CsRbZn2P2 [P-3m1, #164] by PBEsol => C13 10.29 GPa, C33 61.44 GPa, C44 17.09 GPa, ν_VRH 0.221, longitudinal wave speed c_L in a polycrystal 4.184 km s⁻¹, v_t (polycrystal) 2.503 km s⁻¹
Sc6Al2CN [Fm-3m, #225] by r2SCAN => a-axis lattice constant 8.903 angstrom, D_calc 3.292 g/cm3, mean NN distance 2.405 angstrom, min. Sc–1NN distance 2.218 angstrom, longest Sc–neighbour distance in the first coordination sphere 2.234 angstrom
LN (LiNbO3) [P-1, #2] by r2SCAN => D_calc 3.990 g/cm3, mean NN distance 1.944 angstrom, a-axis lattice constant 5.077 angstrom, b lattice parameter 5.169 angstrom, c-axis length 5.314 angstrom, average distance from Nb to its 6 nearest neighbors 1.997 angstrom; vs measured: LiNbO3 (R3c): density 4.64 g/cm³ (298 K)
Rb2NbO3F [I4mm, #107] by r2SCAN => E_f -2.79 eV per atom
Ge2AlTaO6 [R-3m, #166] by AM05 => calculated energy band gap 2.22 eV
LaHTeSe [Pm] by rVV10 => volume per atom 27.9 Å³ per atom
LaPdCuZn [R3m, #160], (11-20) biaxial strain, ε = -2.4% by HISS (remark: doubtful) => energy relative to the unstrained structure 9.727 meV per atom
ZrVNbN3 [P3m1, #156] by revTPSS => DOS within ~0.2 eV of E_F 0.609 states/eV per atom
CdZn2Se3 [Imm2, #44], pressure: 1 GPa by HSE06 => calculated direct gap E_g,dir 2.034 eV
BaSiSe3 [C2/m, #12] by PBEsol => calculated energy band gap 2.02 eV
Ag2NiSn [P4/mmm, #123], cell parameters taken from Cu2NiSn by MS-B86bl => magnetic moment 0.00 Bohr magnetons per atom
Sc2Zr2O7 [Fd-3m, #227] by PBEsol => ν_VRH 0.298, longitudinal wave speed c_L in a polycrystal 7.625 km s⁻¹, v_t (polycrystal) 4.091 km s⁻¹, Debye temperature Θ_D from the average sound velocity 596.2 K